First-principles data

## Ga2Ru3V3 in #160
r2SCAN results
lattice constant a: 4.227 Å
lattice constant c: 20.73 Å
density: 9.249 g/cm³
mean distance to the nearest neighbour: 2.564 Å

## FeCaTeO6 in #149, ↑↑↓
HSE06 results
largest spin moment on one atom: 1.964 μB

## Ni3PtFe3Mn in #8, strained +1.2% in shear between [010] and [001]
PBEsol results
remark: not the ground state
mean distance to the nearest neighbour: 2.478 Å
shortest distance from Fe to its first shell of neighbours: 2.429 Å
longest distance from Fe to its first shell of neighbours: 2.622 Å

## Ta2PtS2Se4 in #156
r2SCAN+D3(BJ) results
theoretical band gap: 0.00 eV

## Fe9Hf2Sc in #166
r2SCAN results
net magnetic moment: 1.46 μB per atom

## BiNiPd6 in #123, -2% [001] uniaxial strain
PBEsol results
mean transverse strain: 0.900 %

## C2H3AgClN in P21/m, at 3 GPa
HSE06+D3 results
lattice constant a: 3.665 Å
lattice constant b: 5.963 Å
lattice constant c: 8.922 Å
density: 3.166 g/cm³
mean distance to the nearest neighbour: 1.384 Å
shortest distance from Ag to its first shell of neighbours: 2.036 Å

## SnW2S6 in #156, -1% equibiaxial strain in (0001)
vdW-DF2 results
density of states within about 0.2 eV of the Fermi level: 0.071 states/eV per atom

## NiPd4Co3 in #25, -0.5% [010] uniaxial strain
HSE12s results
theoretical band gap: 0.00 eV

## CrTi3HfC5 in #160, -2.25% equibiaxial strain in (0001)
r2SCAN results
density of states within about 0.2 eV of the Fermi level: 0.259 states/eV per atom
energy relative to the unstrained cell: 18.94 meV/atom
mean in-plane stress, positive in tension: -13.42 GPa

## GaW2C in #166, lattice fixed to that of Nb2GaC
SevenNet-0 (machine-learned potential) results
shear modulus (Hill average): 23.92 GPa
Young's modulus (Hill average): 61.43 GPa
elastic constant C11: 186.8 GPa
elastic constant C12: 71.07 GPa
elastic constant C13: 25.82 GPa
elastic constant C33: 23.55 GPa

## AlCd2AgSe4 in #121
HSE06 results
theoretical smallest direct gap: 1.861 eV
shear modulus (Hill average): 17.76 GPa
Young's modulus (Hill average): 47.94 GPa
elastic constant C11: 68.95 GPa
elastic constant C12: 45.78 GPa
elastic constant C13: 46.21 GPa

## Mn2CoFe3 in #12
OFR2 results
remark: doubtful
density of states within about 0.2 eV of the Fermi level: 0.950 states/eV per atom
spin polarisation near the Fermi level: 6.23 %
largest spin moment on one atom: 2.007 μB

## AcFeO6I in P312
PBEsol+SOC results
net magnetic moment: 0.00 μB per atom

## CdSnTeSe in #123, at 3 GPa
HSE06 results
theoretical band gap: 0.00 eV

## Cs2KPb2Cl8 in P-1
PET-MAD-S 1.6 (machine-learned potential) results
volume: 47.3 Å³ per atom